[RPBE] 2-atom iridium cluster on the (111) surface of copper, lowest form found, unreacted with the surface (remark: the same calculation in r2SCAN+rVV10 missed its lab check): energy per atom to break the cluster up completely into isolated adatoms on the surface = 0.69 eV, detachment energy of one atom to an isolated adatom = 1.38 eV, energy per atom relative to the bulk metal = 2.25 eV, binding energy per atom relative to free atoms (positive = bound) = 4.28 eV
[DFT-PBEsol] Ag_6 on bare Si(100)-p(2×2) with tilted (buckled) dimers, lowest form found, unreacted with the surface (remark: the same calculation in r2SCAN+rVV10 missed its lab check; may include a change of the surface itself): energy per atom to break the cluster up completely into isolated adatoms on the surface = 0.31 eV, detachment energy of one atom to an isolated adatom = 0.43 eV
[RPBE] a 6-atom Ti cluster on Ir(111), lowest form found, unreacted with the surface (remark: the same calculation in r2SCAN+rVV10 missed its lab check; a larger cell may hold a lower, longer shape): energy per atom to break the cluster up completely into isolated adatoms on the surface = -0.50 eV, detachment energy of one atom to an isolated adatom = -0.64 eV, energy per atom relative to the bulk metal = -0.78 eV, binding energy per atom relative to free atoms (positive = bound) = 5.59 eV, splitting energy into 4-atom + 2-atom adsorbed clusters = -1.09 eV, splitting energy into 3-atom + 3-atom adsorbed clusters = -1.31 eV
[DFT-PBEsol] Mn_5 cluster on the clean Ti-terminated TiN(111) surface, lowest form found, unreacted with the surface (remark: the same calculation in r2SCAN+rVV10 missed its lab check; the slab's magnetism may be an artefact): energy per atom to break the cluster up completely into isolated adatoms on the surface = 0.40 eV, detachment energy of one atom to an isolated adatom = 0.60 eV, binding energy per atom relative to free atoms (positive = bound) = 3.86 eV, splitting energy into 3-atom + 2-atom adsorbed clusters = 0.62 eV
[rev-vdW-DF2] 2-atom Rh nucleus on low-cristobalite SiO2(101) covered with 4.9 Si-CH3 moieties per nm², lowest form found, unreacted with the surface (remark: the same calculation in r2SCAN+rVV10 missed its lab check; an atom lies within the surface; rests on an intact structure that is metastable against reacting with the surface): energy per atom to break the cluster up completely into isolated adatoms on the surface = 0.45 eV, detachment energy of one atom to an isolated adatom = 0.89 eV
[rev-vdW-DF2] Ir_5 cluster on 1L-WSe2, lowest form found, unreacted with the surface (remark: the same calculation in r2SCAN+rVV10 missed its lab check): energy per atom to break the cluster up completely into isolated adatoms on the surface = 1.86 eV, detachment energy of one atom to an isolated adatom = 3.21 eV, energy per atom relative to the bulk metal = 3.01 eV, binding energy per atom relative to free atoms (positive = bound) = 4.70 eV
[DFT-PBEsol] a 6-atom Sn cluster on bare α-Al2O3(0001), lowest form found, unreacted with the surface (remark: the same calculation in r2SCAN+rVV10 missed its lab check): energy per atom to break the cluster up completely into isolated adatoms on the surface = 1.23 eV, detachment energy of one atom to an isolated adatom = 1.75 eV, splitting energy into 4-atom + 2-atom adsorbed clusters = 1.88 eV, splitting energy into 3-atom + 3-atom adsorbed clusters = 1.58 eV
[r²SCAN+rVV10] 6-atom tungsten cluster on the (0001) surface of ruthenium, lowest form found, unreacted with the surface (remark: this method missed its lab check; a larger cell may hold a lower, longer shape; the program warned about an electronic state): energy per atom to break the cluster up completely into isolated adatoms on the surface = 0.19 eV, detachment energy of one atom to an isolated adatom = 0.65 eV, energy per atom relative to the bulk metal = 1.33 eV, binding energy per atom relative to free atoms (positive = bound) = 7.02 eV, splitting energy into 4-atom + 2-atom adsorbed clusters = 1.40 eV, splitting energy into 3-atom + 3-atom adsorbed clusters = 1.25 eV